[rev-vdW-DF2] (101) surface of α-cristobalite SiO2 with 4.9 Q³ silanols/nm², band of the antisymmetric Hf-Cl stretch of Cl bonded to Hf (one mode per cell) at the reacting site before the step O-HfCl3* + H2S → O-HfCl2(SH)* + HCl (earlier: HfCl4 binds at O-H and loses Cl as HCl), 1.6 nm² cell (remark: not checked against measurements; less sure, as it couples to atoms that were held): surface-normal component of the infrared intensity per cell = 4.5 km/mol
[rev-vdW-DF2] a-Al2O3 (7.2 OH/nm²), band of the bend of OH bonded to two Al (the highest in wavenumber of 6 such; one mode per cell), 1.1 nm² cell (remark: not checked against measurements; one small patch, and a learned potential made the glass): surface-normal component of the infrared intensity per cell = 33 km/mol
[r²SCAN+rVV10] adsorbate-free Si(001)-(2x1), band of the scissor of SiH2 bonded to Cl and Si (one mode per cell) at the reacting site after the step SiH3Cl(g) → SiH2Cl* + H* (at the two atoms of one dimer (bare Si and bare Si)), 2.4 nm² cell (remark: not checked against measurements; this method's intensities are noisy on Si and Ge, and weak ones by twofold or more; the product may have lower forms): surface-normal component of the infrared intensity per cell = 26 km/mol
[GGA-PBEsol] Ge(110) slab with H atoms on the remaining surface sites, band of the antisymmetric Si-H stretch of SiH3 bonded to Ge (one mode per cell) at the reacting site before the step SiH3* → SiH* + H2(g) (at two bonded surface atoms (Ge-SiH3 and Ge-H)), 1.4 nm² cell (remark: not checked against measurements): surface-normal component of the infrared intensity per cell = 0.0 km/mol
[rev-vdW-DF2] β-Si3N4(0001) (NH2: 6.0 nm⁻², NH: 6.0 nm⁻²), band of the bend of NH bonded to two Si (the higher in wavenumber of 2 such; 3 modes per cell) at the reacting site after the step N-H* + SiH2I2 → N-SiH2I* + HI, 1.5 nm² cell (remark: not checked against measurements; the product may have lower forms): surface-normal component of the infrared intensity per cell = 110 km/mol
[r²SCAN+rVV10] AlN(10-10), with one NH2 on each top Al and one H on each top N, band of the Mo-N stretch of NH bonded to Al and Mo (mixed with the Al-N stretch of NH bonded to Al and Mo; bend of NH bonded to Al and Mo; one mode per cell) at the reacting site after the step N-H* + MoO2Cl2 → N-MoO2Cl* + HCl, 0.9 nm² cell (remark: not checked against measurements; the product may have lower forms): surface-normal component of the infrared intensity per cell = 53 km/mol
[GGA-PBEsol] Si0.5Ge0.5(100)-(2×1), with one H on each dimer atom, band of the Ge-H stretch of GeH bonded to three Si (one mode per cell) at the reacting site after the step Si-H* + MoO2Cl2 → Si-MoO2Cl* + HCl, 1.2 nm² cell (remark: not checked against measurements; one random arrangement of the alloy; the product may have lower forms): surface-normal component of the infrared intensity per cell = 10 km/mol
[GGA-PBEsol] H/4H-SiC(0001) (1 ML, Si on-top sites), band of the Si-H stretch of SiH bonded to three C (12 modes per cell), 1.0 nm² cell (remark: not checked against measurements; rough, from few k-points): integrated IR absorption intensity per cell, summed over both in-plane polarisations = 0.0 km/mol